{"compound": "beta-Si3N4", "space_group": "P63/m", "system": "Ag on Si's site, in its lowest form at each charge", "method": "r²SCAN", "remark": "not checked against measurements", "relaxation volume (charge -1, Fermi level at the valence band top) [Å³]": 13.1, "relaxation volume (charge -1, Fermi level at the conduction band bottom) [Å³]": 10.8}